Q: What does LDA give for HgPb3Se3Te (R3m) (remark: doubtful: it includes the strain energy of another functional's geometry)?
A: The formation enthalpy is -0.3 eV/atom.

Task: estimate the LDA result for LuSi2NbO8 (I-4m2).
Answer: formation enthalpy -3.3 eV/atom

Task: estimate the r2SCAN+D3(BJ) result for HfTa2Si3C6 (P3m1).
Answer: formation enthalpy -0.1 eV/atom

Q: What does r2SCAN+SOC give for La3Zn2Ga (P4/mmm)?
A: The formation enthalpy is -0.4 eV/atom.

Task: estimate the LAK result for HfMgN2 (I-42d) (remark: doubtful: it includes the strain energy of another functional's geometry).
Answer: formation enthalpy -1.5 eV/atom

Task: estimate the vdW-DF2 result for Nb3IrRu2 (P4/mmm).
Answer: formation enthalpy -0.3 eV/atom

Task: estimate the PET-OMAD-S (machine-learned potential) result for In3BN2SbP (Cm).
Answer: formation enthalpy 0.1 eV/atom

Q: What does HSE06 give for Zr4AgGa (I422)?
A: The formation enthalpy is -0.2 eV/atom.

Q: What does LDA give for AlLuCl6 (C2) (remark: doubtful: it includes the strain energy of another functional's geometry)?
A: The formation enthalpy is -2.1 eV/atom.

Task: estimate the PBEsol result for TaBiO4 (Cmc21).
Answer: formation enthalpy -2.3 eV/atom

Task: estimate the LDA result for CsGaS2-mC16 (C2/c) (remark: doubtful: it includes the strain energy of another functional's geometry).
Answer: formation enthalpy -1.1 eV/atom

Task: estimate the HSE06 result for ordered CsTa0.5Nb0.5O3 (Imm2).
Answer: formation enthalpy -2.5 eV/atom

Task: estimate the HSE06 result for GaTa4GeC2 (P-6m2) (remark: doubtful: it includes the strain energy of another functional's geometry).
Answer: formation enthalpy -0.6 eV/atom

Task: estimate the LDA result for MgCd2HgO4 (Cmmm) (remark: doubtful: it includes the strain energy of another functional's geometry).
Answer: formation enthalpy -1.5 eV/atom

Task: estimate the BEEF-vdW result for NbTi3Hf2N6 (P-3m1).
Answer: formation enthalpy -1.5 eV/atom

Task: estimate the RPA@PBEsol result for L12 Ni3Pd (Pm-3m) (remark: doubtful: it includes the strain energy of another functional's geometry).
Answer: formation enthalpy 0.0 eV/atom

Q: What does r2SCAN+SOC give for Sn2Se5 (C2/m) (remark: doubtful: it includes the strain energy of another functional's geometry)?
A: The formation enthalpy is -0.1 eV/atom.

Q: What does r²SCAN give for In4AgNi (P4/mmm)?
A: The formation enthalpy is -0.1 eV/atom.

Q: What does r²SCAN give for HgGeSb2 (R-3m)?
A: The formation enthalpy is 0.2 eV/atom.

Q: What does SOGGA give for ZrTiGe2Si2 (C2/m) (remark: doubtful: it includes the strain energy of another functional's geometry)?
A: The formation enthalpy is -0.5 eV/atom.

Task: estimate the LDA result for SnZnZr4C2 (P-6m2) (remark: doubtful: it includes the strain energy of another functional's geometry).
Answer: formation enthalpy -0.7 eV/atom

Q: What does optPBE-vdW give for Al4Co2Rh (R-3m)?
A: The formation enthalpy is -0.6 eV/atom.

Task: estimate the r²SCAN result for ordered Mg0.2Cd0.8S (I-4m2).
Answer: formation enthalpy -1.0 eV/atom

Task: estimate the SevenNet-l3i5 (machine-learned potential) result for TaLi3O4 (C2/m).
Answer: formation enthalpy -2.5 eV/atom